DFT results

Crystal & Space group & Functional & Result \\
\hline
Al3P4S12ScSe4 & P1, #1 & DFT-r2SCAN & hole mass (harmonic mean over directions) 1.725 m_e; median energy of the optical transitions 6.156 eV \\
BeCd5S2Te4 & P3m1, #156 & PET-OMat-S (machine-learned potential) & formation energy -0.5 eV/atom \\
In2PSn & P63/mmc, #194 & optPBE-vdW & density of states within about 0.2 eV of the Fermi level 0.433 states/eV per atom \\
YPt2Ge2 & P4/nmm & DFT-r2SCAN & formation energy -0.9 eV/atom \\